Simulation summary

* AlBP2 in Pmn21, Ga substituting for Al, 1 in 8: r²SCAN a-axis length 3.474 Å, lattice constant b 6.313 Å, c-axis lattice parameter 5.743 Å, ⟨d⟩ from the doped site to its 4 NNs 2.315 Å, volumetric strain based on volume per atom -0.092 %
* CsVSe2 in C2/c, #15: r²SCAN a-axis length 7.800 Å, lattice constant b 12.90 Å, c-axis lattice parameter 6.041 Å, volumetric mass density 4.053 g/cm³, mean NN distance 2.748 Å, β (conventional cell) 112.8 deg
* Mg3Y2Cu in P63/mmc, #194: r²SCAN a-axis length 5.889 Å, c-axis lattice parameter 9.297 Å, volumetric mass density 3.738 g/cm³, mean NN distance 3.024 Å, smallest interatomic separation 2.860 Å
* InGa2Al5P8 in Pm, #6: r²SCAN a-axis length 6.410 Å, lattice constant b 3.893 Å, c-axis lattice parameter 13.52 Å